DFT results

r2SCAN+SOC run on tetragonal Ru3ZnSiGe in I4/mmm, no. 139 (remark: doubtful: the cell and its end members may not have kept one structure) finished: ΔE_mix vs. P4/mmm Ru3ZnSi2 and P4/mmm Ru3ZnGe2 = 15.54 meV per atom
PBEsol run on Ru6Zn2SiGe3 in I4mm (remark: doubtful: the cell and its end members may not have kept one structure) finished: ΔE_mix vs. P4/mmm Ru3ZnSi2 and P4/mmm Ru3ZnGe2 = 7.367 meV per atom